diffusion of the interstitial F along the coincidence interface of Al3Sc(111) with Ta-terminated WC-type TaN(0001), matched at 1:4 surface cells, rotated by 0°, TaN strained by -1.6% and -1.6% | RPBE (remark: the same calculation in r2SCAN missed its lab check; an idealized interface) | barrier height for diffusive migration along [10-1] 0.48 eV | barrier height for diffusive migration along [-12-1] 0.48 eV | lowest-direction migration energy relative to bulk -0.01 eV | migration barrier in the easiest direction minus the bulk's, plus the segregation energy -0.25 eV
amorphous In-Ga-Zn-O (In:Ga:Zn = 2:1:2), O atom (bonded to 1 In, 1 Ga and 1 Zn; 3.60 Å from the defect) at an O vacancy with one H 3.5 Å away (charge -1; as H on metal; the missing O was bonded to 2 In and 1 Zn; the metals nearest to the vacant site are In at 1.6 Å, Zn at 1.7 Å, Zn at 1.8 Å, In at 3.6 Å and Zn at 4.0 Å) | LAK on r2SCAN geometries (remark: such values missed their lab check; a learned potential made the glass; metals trap two of the electrons, and in HSE06 such forms are almost never as stable as charge +1) | nuclear quadrupole coupling constant C_Q of ¹⁷O 4.10 MHz
Ge dangling bond (backed by two Si and one Ge) with added OH near the interface of SiO2 on relaxed Si0.5Ge0.5(001), located in Si<sub>0.5</sub>Ge<sub>0.5</sub>, interface 1 at a distance of 0.9 Å | HSE06 (remark: one site in one model; shallow levels aren't counted; a lower structure may be missing) | thermodynamically stable charge state for all Fermi levels in the Si<sub>0.5</sub>Ge<sub>0.5</sub> gap 0.00 e
Zn-doped BAs (F-43m, 6.25% of B sites substituted, 2.3×10²¹ cm⁻³), periodic neutral impurities, r2SCAN lattice of the undoped host, spin-orbit coupling neglected | LAK on r2SCAN geometries (remark: not checked against measurements) | rms hole–impurity matrix element times supercell volume at momentum transfer 0.93 Å⁻¹, 0.52 eV from the band edge 140 eV Å³
4H-carborundum, In replacing Si, 4H polytype, charge 0, spin 1/2, on the hexagonal site of Si, about C1 symmetry, nucleus: C with 4 Si at 1.88 to 1.89 Å, 6.39 Å from the atom with the most spin | r2SCAN on HSE06 geometries (remark: in a test radical the isotropic part was over 25% off the all-electron value) | A<sub>iso</sub>(¹³C) 13.3 MHz | ¹³C anisotropic hyperfine parameter b (A∥ = a + 2b) 8.54 MHz
the reaction HfCp(NH)Cl3* → HfCp(NH)Cl2* + Cl* on Hf/N-terminated HfN(100) | harmonic transition-state theory on r2SCAN+rVV10//rev-vdW-DF2 (remark: the same calculation in rev-vdW-DF2 missed its lab check on barriers; the saddle has no imaginary mode on a rigid slab) | log10 of the forward rate constant in s⁻¹ at 200 °C 6.1 | log10 of the forward rate constant in s⁻¹ at 300 °C 7.3 | log10 of the forward rate constant in s⁻¹ at 400 °C 8.1 | log10 of the backward rate constant in site⁻¹ s⁻¹ at 300 °C and unit coverages 6.6
V_W on the Si–W-terminated C11b WSi<sub>2</sub>(110) surface, ideal truncation of the bulk crystal | PBEsol + transition-state theory with r2SCAN vibrations (remark: the same calculation in r2SCAN missed its lab check on pure metals' adatoms; may not be converged with the cell's size; this ideal face wouldn't be stable in equilibrium) | log10 of the single-defect diffusivity transverse to [-110] in cm² s⁻¹ at 300 °C -23.8
hydrogen interstitial near the interface between orthorhombic Hf<sub>0.5</sub>Zr<sub>0.5</sub>O<sub>2</sub>(100) and amorphous Al<sub>2</sub>O<sub>3</sub>, 1.4 Å into the orthorhombic Hf0.5Zr0.5O2 from interface 1, bonded to 1 O + 1 Zr at charge +1, bonded to 2 Hf + 1 Zr at charge -2 | HSE06 (remark: one site in one model; the H stays a proton, with its electrons on the stack's own atoms) | net spin moment of the cell at charge 0 1 μB | H–O bond length, the shortest bond of the H atom, in charge state 0 0.997 Å | partial charge of the hydrogen atom from intrinsic atomic orbitals, charge state 0 0.34 e | max. Hirshfeld spin per atom (Zr, q = 0) 0.28 μB
surface reaction SiHCl<sub>3</sub>* → SiCl<sub>3</sub>* + H* on silicon-terminated Mo<sub>3</sub>Si(110) precovered with 3.0 CO/nm², cell cross-section 1.35 nm^2 | r2SCAN+rVV10//rev-vdW-DF2 (remark: the same calculation in rev-vdW-DF2 missed its lab check on clean surfaces' barriers; any barrier to entering the layer is left out) | TS energy vs. gas-phase reactant -0.50 eV
bare W(110) slab, one impact of a neutral 25 eV Kr atom, normally incident, aimed 0.87 Å from a top-layer W atom and 0.84 Å from one 2.1 Å deep, substrate temperature 0 K, depths relative to the highest substrate atom, negative above it | r2SCAN molecular dynamics (remark: one trajectory, not a mean) | distance from the projectile to the nearest atom at 1.3 fs 4.39 Å | distance from the projectile to the nearest atom at 9.8 fs 3.76 Å | distance from the projectile to the nearest atom at 18.4 fs 3.13 Å | distance from the projectile to the nearest atom at 27 fs 2.51 Å | distance from the projectile to the nearest atom at 36.2 fs 1.94 Å | distance from the projectile to the nearest atom at 42.9 fs 1.73 Å
non-polar orthorhombic (Pbcn) HfO2 with N on 3.12% of the anion sites and F on 3.12% of the anion sites, variable-cell relaxation to zero stress, Hf<sub>32</sub>O<sub>60</sub>N<sub>2</sub>F<sub>2</sub> supercell | PBEsol (remark: not checked against measurements) | pseudocubic lattice parameter, shortest axis 4.928 Å | intermediate pseudo-cubic cell parameter 5.200 Å | longest edge of the pseudocubic cell 5.690 Å
m-hafnium(IV) oxide, complex of N replacing O and Ba replacing Hf, lowest formation energy configuration for each q | DD-r2SCAN (remark: the supercell may bias an open shell's anisotropy; not checked against measurements) | P<sub>min</sub> (q = +2, E<sub>F</sub> at VBM), lowest principal value of the elastic dipole tensor P<sub>ij</sub> (P > 0 for expansion) 11.8 eV | intermediate principal value of the elastic dipole tensor (positive = expansive) for charge state +2, Fermi level at the VBM 23.4 eV | largest principal value of the elastic dipole tensor in charge state +2 with the Fermi level at the VBM (positive for lattice expansion) 31.7 eV
elemental silicon (Si), complex of a F interstitial and a substitutional Zn dopant, μ<sub>tot</sub>(q = 0) = 1 μB, μ<sub>tot</sub>(q = -1) = 0 μB | HSE06 (remark: such values missed their lab check) | lattice relaxation energy in charge state 0, starting from the relaxed structure of charge state -1 0.16 eV | Huang–Rhys factor S for relaxation in charge state 0 from the geometry of charge state -1 7.5 | effective vibrational quantum ħΩ at charge 0 along the generalized coordinate Q between charge states 0 and -1 21 meV | lattice relaxation energy in charge state -1, starting from the relaxed structure of charge state 0 0.20 eV | Huang–Rhys factor S for relaxation in charge state -1 from the geometry of charge state 0 7.9 | effective vibrational quantum ħΩ at charge -1 along the generalized coordinate Q between charge states 0 and -1 25 meV
Rh(hfac)(CO)<sub>2</sub>(ads) → Rh(hfac)(CO)(ads) + CO(ads) on Rh(111) bearing 10.2 Si atoms per square nanometre, 1.57 nm² cell, hfac: hexafluoroacetylacetonate | harmonic transition-state theory on rev-vdW-DF2 (remark: this method missed its lab check on clean surfaces' barriers; the surface itself rearranges; the barrier may be too high, as the path starts above the reactants' lowest state; may be too fast, as any rise to the separated fragments isn't counted) | log10 of the forward rate constant in s⁻¹ at 200 °C 2.0 | log10 of the forward rate constant in s⁻¹ at 300 °C 4.2 | log10 of the forward rate constant in s⁻¹ at 400 °C 5.7
N<sub>2</sub>H<sub>4</sub> on hydroxylated β-Ga<sub>2</sub>O<sub>3</sub>(010) (5.8 terminal and 5.8 bridging OH per nm²), intact molecule, surface coverage 0.73 nm^-2 | HSE06-D3//r2SCAN+rVV10 (remark: not checked against measurements) | energy of adsorption, negative when adsorption is favorable -1.41 eV
single Mo adatom on Al(111) with Ru in a quarter of its top layer | r2SCAN+rVV10 (remark: functionals disagree on its spin; the added element's arrangement is assumed) | minimum adatom–Al distance at the TS of the lowest-barrier hop 2.59 Å | h<sub>TS</sub> of the easiest hop (zero at the clean surface's outermost atom) 1.98 Å | abs(μ<sub>spin</sub>) on the adatom (Hirshfeld, easiest-hop saddle) 3.99 μB
wurtzite AlN (P63mc), Ca on Al's site next to a vacancy of N, net spin 0 μB at charge +2 and 1 μB at charge +1 | HSE06 + one-dimensional multiphonon theory (remark: such values missed their lab check badly, and real capture can be far faster) | direct multiphonon hole capture cross-section at room temperature, charge state +1 2.4e-19 cm² | direct multiphonon hole capture cross-section at 150 K, charge state +1 2.6e-20 cm² | direct multiphonon hole capture cross-section at 450 K, charge state +1 7e-19 cm² | direct multiphonon hole capture coefficient at room temperature for the defect in charge state +1 2.2e-12 cm³/s | activation energy of the hole capture cross section near 300 K for charge state +1 0.07 eV
InGaAs<sub>2</sub>, recoil event initiated on the gallium sublattice, near-[100] kick (about 3° off) in CuAu-ordered zinc blende, 144-atom cell, T = 0 K, struck atom bonded to 4 As, 51° from the nearest bond, line passing 1.9 Å from the As atom 4.5 Å ahead | r2SCAN molecular dynamics (remark: not checked against measurements; from the kinematics of one head-on collision with a free atom) | minimum xenon ion kinetic energy to reach the recoil threshold for any stable defect 18.1 eV | knock-on threshold E<sub>th</sub> (incident electron energy, any stable defect) 380 keV
surface reaction H<sub>2</sub>(ad) → 2 H(ad) on Mo(321) with coadsorbed acetylacetonate (acac) at 2.4 nm⁻², 1.67 nm² cell, acac: acetylacetonate | harmonic transition-state theory on optB88-vdW//rev-vdW-DF2 (remark: the same calculation in rev-vdW-DF2 missed its lab check on clean surfaces' barriers; it may split as it lands) | log10 of the forward rate constant in s⁻¹ at 200 °C 13.0 | log10 of the forward rate constant in s⁻¹ at 300 °C 13.0 | log10 of the forward rate constant in s⁻¹ at 400 °C 13.0
CHCC* → CH* + C2* on Si/Ti-terminated Ti<sub>5</sub>Si<sub>3</sub>(0001) | optB88-vdW//rev-vdW-DF2 (remark: the same calculation in rev-vdW-DF2 missed its lab check; the program warned about an electronic state) | intrinsic activation energy of the surface step, from the adsorbed reactant 1.38 eV
gaseous ZnMe(OCH2CF3), name: methyl(2,2,2-trifluoroethoxo)zinc | binary-encounter-Bethe (BEB) theory on G0W0 levels//ωB97X-D3(BJ) (remark: not checked against measurements) | Maxwell-averaged electron ionisation rate coefficient ⟨σv⟩ at T<sub>e</sub> = 2 eV 1.8e-16 m³/s | Maxwell-averaged electron ionisation rate coefficient ⟨σv⟩ at T<sub>e</sub> = 3 eV 1.7e-15 m³/s | Maxwell-averaged electron ionisation rate coefficient ⟨σv⟩ at T<sub>e</sub> = 5 eV 1.3e-14 m³/s | Maxwell-averaged electron ionisation rate coefficient ⟨σv⟩ at T<sub>e</sub> = 10 eV 7.9e-14 m³/s
amorphous gallium-zinc oxide (2:1 Ga:Zn), O atom (bonded to 3 Ga and 1 Zn at 1.94 to 2.09 Å), defect-free, melt-quenched sample 6 | r2SCAN (remark: such values missed their lab check; a learned potential made the glass; the sign means little, as η is near 1) | nuclear quadrupole coupling constant C_Q of ¹⁷O 2.89 MHz | η (EFG) 1
reduction of neutral [TiF(OH)<sub>3</sub>(H<sub>2</sub>O)<sub>2</sub>] to its monoanion [TiF(OH)<sub>3</sub>(H<sub>2</sub>O)<sub>2</sub>]⁻ in water | LC-ωPBE-D3(BJ)/SMD//B3LYP-D4 with no outer waters and a literature proton hydration energy (remark: the same calculation in ωB97M-V/SMD missed its lab check; the method's mean absolute error on like measurements is 0.44 V) | standard reduction potential E° versus the standard hydrogen electrode -0.93 V
reaction Ir(CH2CHCHCH2)(Cp)* → Ir(CH2CHCHCH2)* + (Cp)* on Ir(211) precovered with 7.7 CO per nm², cell cross-section 1.82 nm^2 | optB88-vdW//rev-vdW-DF2 (remark: the same calculation in rev-vdW-DF2 missed its lab check on clean surfaces' barriers; the barrier may be too high, as the path starts above the reactants' lowest state; the clean surface was searched harder than the layer; DFT didn't follow the whole path; the clean surface's value is doubtful; it binds differently on the clean surface) | transition-state energy relative to that on the clean surface, both referenced to the gas phase 3.45 eV
gaseous NbPhCl4, name: tetrachloro(phenyl)niobium | PBE0-D3(BJ)//ωB97X-D3(BJ) (remark: not checked against measurements) | vertical ionization energy 9.10 eV | adiabatic ionisation energy 8.54 eV | EA (vertical) 2.47 eV | EA_ad 2.81 eV | vertical detachment energy (VDE) of the anion 3.04 eV
tetragonal TiAlN<sub>2</sub> (I4<sub>1</sub>/amd, No. 141), Be<sub>i</sub> migration, ordered phase of the alloy | RPBE on r2SCAN geometries (remark: not checked against measurements) | energy barrier for migration parallel to [001] 1.35 eV | migration energy for three-dimensional diffusion 1.55 eV | transition-state solution energy of Be, highest saddle, vs. elemental bulk Be 5.44 eV
amorphous indium-gallium oxide (1:1 In:Ga), O atom (bonded to 1 In and 2 Ga; 2.75 Å from the defect) at an O vacancy with one H 2.5 Å away (charge -1; as H on metal; the missing O was bonded to 3 In; the metals nearest to the vacant site are In at 1.6 Å, In at 1.9 Å, In at 2.2 Å, Ga at 3.2 Å and In at 3.5 Å) | LAK on r2SCAN geometries (remark: such values missed their lab check; a learned potential made the glass; metals trap two of the electrons, and in HSE06 such forms are almost never as stable as charge +1) | nuclear quadrupole coupling constant C_Q of ¹⁷O 5.59 MHz
ZrN(100)-supported Sn_5 cluster (bare support), putative global minimum, unreacted with the surface | RPBE (remark: the same calculation in r2SCAN+rVV10 missed its lab check) | energy per atom to break the cluster up completely into isolated adatoms on the surface -0.07 eV | mean adsorption energy per atom relative to free atoms (positive = exothermic) 2.77 eV | dissociation energy into adsorbed 3-atom and 2-atom clusters -0.03 eV
hexagonal Ti<sub>2</sub>AlC (P6<sub>3</sub>/mmc, No. 194), bound P–vacancy pair, with the vacancy on the C site,, P adjacent to 6 Ti, relative to the defect-free crystal and gas-phase P2, pure C as reservoir for the removed C | r2SCAN+rVV10 on rescaled r2SCAN geometries (remark: not checked against measurements) | solution energy E<sub>sol</sub> excluding zero-point energy 0.03 eV | solution energy E<sub>sol</sub> with r²SCAN ZPE 0.09 eV
F-covered monoclinic ZrO<sub>2</sub>(-111), 18.0 F atoms/nm², reaction Zr* + PMe3(g) → Zr(PMe3)* at a top Zr atom (originally bonded to 6 F; already out on the surface, 6.4 Å from its lattice site), rebuilt surface geometry, in-plane cell area 1.33 nm² | HSE06-D3(BJ)//r2SCAN+rVV10 (remark: not checked against measurements; a state may be metastable; the surface has many rebuilt forms, and lower ones may exist; the surface is metastable, as it has a lower form) | reaction energy for uptake of the ligand -1.74 eV
GaAlAs2 (P-4m2) with Mg on 12.5% of the Ga sites (1.4×10²¹ cm⁻³), ordered alloy, periodic array of neutral dopants, at the undoped r2SCAN lattice, no spin-orbit coupling | r2SCAN (remark: the same calculation in HSE06 missed its lab check) | optical mass for E ∥ c in the rigid-band model of the undoped crystal at matched hole density 0.510 m_0 | optical mass m*<sub>opt</sub> normal to c (undoped host, rigid bands, same hole concentration) 0.510 m_0
amorphous gallium-zinc oxide (1:5 Ga:Zn), O atom (bonded to 3 Ga at 1.86 to 1.92 Å), defect-free, melt-quenched sample 3 | HSE06 on r2SCAN geometries (remark: such values missed their lab check; a learned potential made the glass) | nuclear quadrupole coupling constant C_Q of ¹⁷O 6.41 MHz